DFT results

Crystal	System	Theory	Remark	Result
Si(111)-2×2 with adatoms plus rest atoms, clean	surface Si atom (bonded to 4 Si, and to S of the adsorbate; level with the adsorbate-free surface's top heavy atom) beside intact adsorbed EtSH, adsorbate coverage of 0.65 per nm²	HSE06 ΔSCF on r2SCAN+rVV10 geometries	its lab check passed, but had no case like this; the real surface's full reconstruction is left out; at best metastable, as a reacted form is lower	Si 2p3/2 binding energy (referenced to the vacuum level of the adsorbate-free surface, calibrated to one measured line) 105.07 eV; Si 2p3/2 binding energy shift relative to the substrate peak 0.97 eV
bare (100) face of TiN	Si atom (in SiH3; bonded to 3 H, and to N of the surface) of the adsorbed product of the step Si2H6 → SiH3* + SiH3*, adsorbate coverage of 0.86 per nm²	RPBE ΔSCF on r2SCAN+rVV10 geometries	its lab check passed, but had no case like this; the product may have lower forms	binding energy of the Si 2p3/2 photoemission line (zero at the Fermi level, calibrated using one measured line) 101.69 eV
OH- and H-passivated Ge(100)-2×1 (one of each per dimer, OH lining one side of the row and H the other)	Si atom (in ClH2Si; bonded to 2 H and Cl, and to O of the surface) of the adsorbed product of the step O-H* + SiH2Cl2 → O-SiH2Cl* + HCl, adsorbate coverage of 0.78 per nm²	r2SCAN ΔSCF on r2SCAN+rVV10 geometries	its lab check passed, but had no case like this; the product may have lower forms	Si 2p3/2 binding energy (referenced to the vacuum level of the adsorbate-free surface, calibrated to one measured line) 106.67 eV
hydroxyl-terminated α-Al<sub>2</sub>O<sub>3</sub>(0001) at a bridging OH coverage of 15.3 nm⁻²	Si atom (in a molecule with no bond to the surface; bonded to 4 O) of intact adsorbed Si(OEt)4, adsorbate coverage of 0.73 per nm²	HSE06 ΔSCF on r2SCAN+rVV10 geometries	its lab check passed, but had no case like this	Si 2p3/2 binding energy (referenced to the vacuum level of the adsorbate-free surface, calibrated to one measured line) 107.09 eV
(-111)-oriented monoclinic ZrO<sub>2</sub> after surface hydroxylation (4.5 × 10¹⁴ OH/cm² in bridging sites)	Si atom (bonded to 3 H and N; one of 2 alike) of intact adsorbed trisilylamine, adsorbate coverage of 0.75 per nm²	HSE06 ΔSCF on r2SCAN+rVV10 geometries	its lab check passed, but had no case like this	Si 2p3/2 binding energy (referenced to the vacuum level of the adsorbate-free surface, calibrated to one measured line) 105.57 eV
β-Si<sub>3</sub>N<sub>4</sub>(10-10) termination carrying 4.5 NH<sub>2</sub> + 4.5 NH per nm²	surface Si atom (bonded to 3 N, and to O of the adsorbate; 1.8 Å below the adsorbate-free surface's top heavy atom) beside the adsorbed product of the step NH2* + HCOOH → O2CH* + NH3, adsorbate coverage of 0.76 per nm²	r2SCAN ΔSCF on r2SCAN+rVV10 geometries	its lab check passed, but had no case like this; the product may have lower forms	Si 2p3/2 binding energy (referenced to the vacuum level of the adsorbate-free surface, calibrated to one measured line) 106.27 eV; Si 2p3/2 binding energy shift relative to the substrate peak 0.70 eV; initial-state contribution to the Si 2p3/2 core-level shift relative to the substrate peak 0.59 eV; final-state relaxation term in BE(Si 2p3/2) − BE(substrate Si 2p3/2) 0.11 eV
α-quartz SiO<sub>2</sub>(10-10) carrying 7.6 nm⁻² of vicinal silanols	Si atom (in SiH3; bonded to 3 H, and to O of the surface) of the adsorbed product of the step O-H* + SiH3(NiPr2) → O-SiH3* + HNiPr2, adsorbate coverage of 0.76 per nm²	r2SCAN ΔSCF on r2SCAN+rVV10 geometries	its lab check passed, but had no case like this; the product may have lower forms	Si 2p3/2 binding energy (referenced to the vacuum level of the adsorbate-free surface, calibrated to one measured line) 107.41 eV; Si 2p3/2 binding energy shift relative to the substrate peak -1.38 eV; initial-state contribution to the Si 2p3/2 core-level shift relative to the substrate peak -1.45 eV; final-state relaxation term in BE(Si 2p3/2) − BE(substrate Si 2p3/2) 0.07 eV
clean Si<sub>0.5</sub>Ge<sub>0.5</sub>(100)-p(2×2) with buckled dimers	Si atom (bonded to 3 C and N) of intact adsorbed SiMe3(NMe2), adsorbate coverage of 0.82 per nm²	PBEsol ΔSCF on r2SCAN+rVV10 geometries	its lab check passed, but had no case like this; one random arrangement of the alloy	Si 2p3/2 binding energy (referenced to the vacuum level of the adsorbate-free surface, calibrated to one measured line) 106.49 eV; Si 2p3/2 binding energy shift relative to the substrate peak 2.19 eV